crystal, case, method, remark, result
a-HfO2 with a surface OH coverage of 6.7 per nm², "reaction O-H* + Hf(NO3)4 → O-Hf(NO3)3* + HNO3 at a full inhibitor layer of acetylacetone (enol) (bound by Hacac + OH* → C5H7O2* + H2O; 3.3 per nm²), 1.19 nm² cell, gas at 10 Pa", transition-state theory on r²SCAN+rVV10, "not checked against measurements; from a constrained structure, not a true saddle; one patch of a glass that a learned potential made; the inhibitors move aside, over an unknown barrier; the top is only an upper limit; the top may be a constrained point on the way into the layer; with estimated vibrations", log10 of the prefactor of the reaction from the adsorbed state in s⁻¹ (250 °C) 10.3
Si0.5Ge0.5(100)-2×1 surface with one hydrogen atom bonded to each end of every dimer, "reaction MoF6 → MoF5* + F* (opening one of the surface's Si-Ge bonds), 1.22 nm² cell, gas at 10 Pa", transition-state theory on r²SCAN+rVV10, "this method missed its lab check on sticking probabilities; a spin crossing wasn't calculated; an electron probably moves on adsorption; from a constrained structure, not a true saddle; its electronic state is in doubt; one random arrangement of the alloy; the path was followed in a higher electronic state; with estimated vibrations", log10 of the prefactor of the reaction from the adsorbed state in s⁻¹ (250 °C) 11.0; log10 of the rate constant of the reaction from the adsorbed state in s⁻¹ (250 °C) 3.3
a-InGaZnO4 with a surface OH coverage of 6.9 per nm², "reaction RuCp2 → Ru(C5H5)* + C5H5* (RuCp2 = bis(cyclopentadienyl)ruthenium), 1.16 nm² cell, gas at 10 Pa", transition-state theory on r²SCAN+rVV10, this method missed its lab check on sticking probabilities; one patch of a glass that a learned potential made; other bonds change too; the saddle may be that of another motion; the slab has a lower form; with estimated vibrations, log10 of the prefactor of the reaction from the adsorbed state in s⁻¹ (250 °C) 11.9; log10 of the rate constant of the reaction from the adsorbed state in s⁻¹ (250 °C) -11.3
bare W(110), "reaction Hf(NMe2)4 → Hf(NMe2)3* + NMe2* (Hf(NMe2)4 = tetrakis(dimethylamido)hafnium) at a full inhibitor layer of pinacolborane (bound by HBpin → BC6H12O2* + ½ H2; 2.7 per nm²), 1.48 nm² cell, gas at 10 Pa", transition-state theory on r²SCAN+rVV10, "not checked against measurements; from a constrained structure, not a true saddle; the inhibitors move aside, over an unknown barrier; with estimated vibrations", log10 of the prefactor of the reaction from the adsorbed state in s⁻¹ (250 °C) 8.2; log10 of the rate constant of the reaction from the adsorbed state in s⁻¹ (250 °C) -36.2
bare Ru(0001), "reaction Ru(acac)2(CO)2 → Ru(acac)(CO)2* + acac* (Ru(acac)2(CO)2 = bis(acetylacetonato)dicarbonylruthenium) at a full inhibitor layer of butanethiol (bound by BuSH → C4H9S* + ½ H2; 5.7 per nm²), 1.57 nm² cell, gas at 10 Pa", transition-state theory on r²SCAN+rVV10, "not checked against measurements; a structure isn't fully relaxed; a surface atom is drawn up, over an unknown barrier; from a constrained structure, not a true saddle; with estimated vibrations", log10 of the prefactor of the reaction from the adsorbed state in s⁻¹ (250 °C) 11.4; log10 of the rate constant of the reaction from the adsorbed state in s⁻¹ (250 °C) -61.8
Si(100)-(2×1) with one Si–NH2 and one Si–H per dimer and all Si–NH2 sites along the same edge of the row, "reaction Ru(tmm)(CO)3 → Ru(tmm)(CO)2* + CO (Ru(tmm)(CO)3 = tricarbonyl(trimethylenemethane)ruthenium) at a full inhibitor layer of butanethiol (bound by BuSH + NH2* → C4H9S* + NH3; 3.4 per nm²), less one molecule per cell,, 1.18 nm² cell, gas at 10 Pa", transition-state theory on r²SCAN+rVV10, not checked against measurements; an unconfirmed saddle; with estimated vibrations, log10 of the prefactor of the reaction from the adsorbed state in s⁻¹ (250 °C) 13.7; log10 of the rate constant of the reaction from the adsorbed state in s⁻¹ (250 °C) -4.8
a-Al2O3 with 7.2 F/nm², "reaction F* + Hf(NEtMe)4 → NEtMe* + HfF(NEtMe)3 (Hf(NEtMe)4 = tetrakis(ethylmethylamido)hafnium), 2.22 nm² cell, gas at 10 Pa", transition-state theory on r²SCAN+rVV10, this method missed its lab check on sticking probabilities; a lower path may exist; includes a rearrangement of the surface; one patch of a glass that a learned potential made; the saddle may be that of another motion; the slab has a lower form; with estimated vibrations, log10 of the prefactor of the reaction from the adsorbed state in s⁻¹ (250 °C) 12.7; log10 of the rate constant of the reaction from the adsorbed state in s⁻¹ (250 °C) -13.5
clean (100)-oriented TiN surface, "reaction [C6H6N]* + Ru(cymene)(chd) → [C6H6N]Ru(cymene)* + chd (Ru(cymene)(chd) = (1,3-cyclohexadiene)(p-cymene)ruthenium) at a full inhibitor layer of aniline (bound by aniline → C6H6N* + ½ H2; 4.5 per nm²), 1.78 nm² cell, gas at 10 Pa", transition-state theory on r²SCAN+rVV10, "not checked against measurements; from a constrained structure, not a true saddle; with estimated vibrations", log10 of the prefactor of the reaction from the adsorbed state in s⁻¹ (250 °C) 12.6; log10 of the rate constant of the reaction from the adsorbed state in s⁻¹ (250 °C) -48.4
clean (110) facet of Mo, "reaction MoF6 → MoF5* + F* at a full inhibitor layer of aniline (bound by aniline → C6H6N* + ½ H2; 2.6 per nm²), 1.54 nm² cell, gas at 10 Pa", transition-state theory on r²SCAN+rVV10, "not checked against measurements; each molecule is taken to wait as the bound ion; the adsorbed precursor is ionized, so this holds only at about one per cell; the inhibitors move aside, over an unknown barrier; with estimated vibrations", log10 of the prefactor of the reaction from the adsorbed state in s⁻¹ (400 °C) 12.3; log10 of the rate constant of the reaction from the adsorbed state in s⁻¹ (400 °C) 4.7
clean (110)-oriented NiAl surface, "reaction MoCl5 → MoCl4* + Cl* at a full inhibitor layer of butanethiol (bound by BuSH → C4H9S* + ½ H2; 6.5 per nm²), less one molecule per cell,, 0.92 nm² cell, gas at 10 Pa", transition-state theory on r²SCAN+rVV10, "not checked against measurements; each molecule is taken to wait as the bound ion; from a constrained structure, not a true saddle; the adsorbed precursor is ionized, so this holds only at about one per cell; the inhibitors move aside, over an unknown barrier; the reference layer relaxed to a lower form; the top may be a constrained point on the way into the layer; with estimated vibrations", log10 of the prefactor of the reaction from the adsorbed state in s⁻¹ (400 °C) 12.2; log10 of the rate constant of the reaction from the adsorbed state in s⁻¹ (400 °C) -1.8
amorphous Si3N4 with 4.3×10¹⁴ cm⁻² NH2 and 4.3×10¹⁴ cm⁻² NH, "reaction [C2H3O2]* + MoCp2H2 → H* + [C2H3O2]MoH(C5H5)2 (MoCp2H2 = bis(cyclopentadienyl)dihydridomolybdenum) at a full inhibitor layer of acetic acid (bound by AcOH + NH2* → C2H3O2* + NH3; 4.3 per nm²), 1.16 nm² cell, gas at 10 Pa", transition-state theory on r²SCAN+rVV10, not checked against measurements; its edge-sharing tetrahedra may be unusually reactive; one patch of a glass that a learned potential made; the slab has a lower form; with estimated vibrations, log10 of the prefactor of the reaction from the adsorbed state in s⁻¹ (250 °C) 11.5; log10 of the rate constant of the reaction from the adsorbed state in s⁻¹ (250 °C) -18.9
clean (111) facet of Cu, "reaction Ru(dmpd)2 → C14H21Ru* + H* (by C-H scission; Ru(dmpd)2 = bis(2,4-dimethylpentadienyl)ruthenium) at a full inhibitor layer of aniline (bound by aniline → C6H6N* + ½ H2; 5.4 per nm²), 1.48 nm² cell, gas at 10 Pa", transition-state theory on r²SCAN+rVV10, "not checked against measurements; a surface atom is drawn up, over an unknown barrier; from a constrained structure, not a true saddle; with estimated vibrations", log10 of the prefactor of the reaction from the adsorbed state in s⁻¹ (250 °C) 14.4; log10 of the rate constant of the reaction from the adsorbed state in s⁻¹ (250 °C) -20.9